Computed values

MgTi3Ni4 (R-3m); r2SCAN; volume: 13.5 Å³ per atom
Sr2NBr (R-3m); HSE06; computed least direct gap: 2.91 eV; computed band gap with spin-orbit coupling: 2.89 eV
Sc3TaN4 (Cmmm); r2SCAN, for its lowest face; surface energy: 1.48 J/m²; work function: 2.12 eV
AgZnGaSe3 (Cm), neutral Zn vacancy, Zn-rich; r2SCAN; formation energy: 1.82 eV